{"compound": "gas-phase transition state [WCl5···Si(NH2)4]‡ leading to W(NHSi(NH2)3)Cl4 + HCl", "system": "doublet path, step 2 of 2; second reactant: a molecular model of an amino group; surface modeled: silicon nitride", "method": "ωB97X-V", "remark": "another of the model's groups binds in the highest saddle, which may lie too low", "d(H–Cl) for the bond formed by the reaction [Å]": 1.91, "MBO of the H–Cl bond that forms in the reaction": 0.31}
{"compound": "the gas-phase dissociation Ru(allyl)I(CO)3 → Ru(allyl)I(CO)2 + CO", "method": "PBE0-D3(BJ)//ωB97X-D3(BJ)", "remark": "not checked against measurements", "bond dissociation energy at 0 K [eV]": 1.51}
{"compound": "gas-phase reaction AlH2(dmap) → AlH2(CH3N(CH2)CH3) + CH3CHO", "system": "dmap: 1-dimethylamino-2-propoxide", "method": "CCSD(T)//PBE0-D3(BJ)", "remark": "the same calculation in ωB97M-V missed its lab check on main-group barriers", "enthalpy of activation at 298 K for a single step [kJ/mol]": 257.6}
{"compound": "aqueous conversion of [Hg(CH3N5)(OH)(H2O)2]⁺ (distorted seesaw, singlet, ligand bound by 1 ring N, protonated at ring N) to [Hg(CH3N5)(OH)(H2O)]⁺ (T-shaped, singlet, ligand bound by 1 ring N, protonated at ring N)", "system": "balanced by liquid water; ligand, in any protonation state: 5-aminotetrazolate", "method": "LC-ωPBE-D3(BJ)/SMD//B3LYP-D4 with no outer waters", "remark": "not checked against measurements", "standard free energy change ΔG° at 25 °C [kJ/mol]": -8.4}
{"compound": "first transition state in the aqueous cleavage of the Ge-Ge bond of Ge(GeH3)3-GeH3 (a cluster model of germanium) by F⁻", "system": "3 further explicit waters, etchant at 1 mol/L, direct path with no adduct; at this point: Ge-F forms and Ge-Ge breaks", "method": "B3LYP-D4/C-PCM", "r(Ge–Ge_leaving) [Å]": 3.578, "abs(ν_imag) [cm^-1]": 135, "bond-forming Ge–F distance [Å]": 1.875, "∠(incoming group···central atom–leaving group) [degrees]": 168}
{"compound": "low-density amorphous structure of InGaZnO4 at 5.53 grams per cubic centimetre", "system": "96 O atoms, quenched structure 3, no defects", "method": "r2SCAN meta-GGA", "remark": "not checked against measurements; a learned potential made the glass", "mean deviation of the initial-state 1s binding energy from the all-oxygen average for the 3 oxygen atoms bonded to 1 In, 2 Ga and 1 Zn [eV]": 0.19, "mean deviation of the initial-state 1s binding energy from the all-oxygen average for the 8 oxygen atoms bonded to 1 In, 1 Ga and 1 Zn [eV]": -0.14, "mean deviation of the initial-state 1s binding energy from the all-oxygen average for the 6 oxygen atoms bonded to 1 In, 1 Ga and 2 Zn [eV]": 0.35, "average initial-state chemical shift in O 1s binding energy for the 3 atoms coordinated to 1 In and 3 Zn, with respect to the mean over all oxygen atoms [eV]": 0.00}
{"compound": "Cl at the Σ3 (112)[1-10] symmetric tilt grain boundary in fcc Rh", "system": "one solute atom per 0.71 nm²", "method": "DFT (PBEsol)", "remark": "only its sign in r2SCAN was checked against measurements", "solute-induced change in the work of separation per solute atom in the Rice-Wang model, lowest-energy site on either fracture surface (negative = embrittling) [eV]": -4.10}
{"compound": "barium fluoride (BaF2)", "space_group": "Fm-3m", "system": "decohesion between adjacent (110) planes, structure prototype: CaF2", "method": "r2SCAN meta-GGA", "remark": "this method missed its lab check; leaves out plastic flow and lattice trapping", "minimum Griffith mode-I fracture toughness over crack-front directions [MPa m^0.5]": 0.262, "mode I critical stress intensity factor from the Griffith criterion, maximized over crack-front directions [MPa m^0.5]": 0.263}